First-principles data

r²SCAN+rVV10 gives the reaction Hf-O + H2 → Hf-H + H-O of one molecule with one Hf-O bond in HfO2 in non-crystalline form (pre-reaction complex at one 2.35 Å bond chosen for its low TS energy, attacked Hf coordinated by 6 O, leaving O by 3 Hf at 101° and 139° to that bond) (remark: a learned potential made the glass) a separation between the Hf under attack and the departing O of 2.42 Å, a r(Hf_attacked–H_mol) for the molecule's attacking atom of 2.54 Å, a distance between the molecule's attacking and transferred hydrogen atoms of 0.75 Å and a d(O_leaving–H_transferred) of 2.21 Å.
r²SCAN+rVV10 gives the reaction Hf-O + H2O → Hf-OH + H-O of one molecule with one Hf-O bond in Hf2Si2O5N2 in non-crystalline form (at one 2.11 Å bond picked as typical, with the attacked Hf bonded to 4 O and 2 N, and the leaving O to 1 Si and 2 Hf at angles of 97° and 100° to the bond, with the molecule beside it, before it reacts) (remark: a learned potential made the glass; other bonds change too) a separation between the Hf under attack and the departing O of 2.12 Å, a distance between the attacked Hf and the O of the molecule of 3.45 Å, a separation of the migrating hydrogen from the molecule-derived oxygen of 0.98 Å and a d(O_leaving–H_transferred) of 3.52 Å.